DFT (r2SCAN) predicts that Y3PTe2 [P-3m1] has a unit-cell parameter a of 4.189 angstrom, a cell parameter along the c axis of 10.70 angstrom, a density of 5.649 g/cm³, a ⟨d_NN⟩ of 2.937 angstrom and a minimum atomic pair distance r_min of 2.809 angstrom.